## NiSe6V2 (space group C2/m, #12), Ti_V, 1 in every 6 substituted
r²SCAN+rVV10+SOC results
remark: doubtful: it includes the strain energy of another functional's geometry
substitution energy: -1.03 eV

## B1 zirconium mononitride, C_N, 1 in every 16 substituted
r2SCAN results
substitution energy: 1.41 eV

## CuS3SrY (space group Cmcm, #63), Cd_Y, 1 in every 6 substituted
LDA results
remark: doubtful: it includes the strain energy of another functional's geometry
substitution energy: 5.39 eV

## CoNb2Si2 (space group C2/m, #12), Fe_Co, 1 in every 6 substituted
r²SCAN+rVV10 results
substitution energy: 0.59 eV